Calculated properties

Formula	Symmetry	Case	Functional	CBM effective mass [m_e]
Sn2GeZnO4	Pm	sheet, 1 layer	rVV10	2.63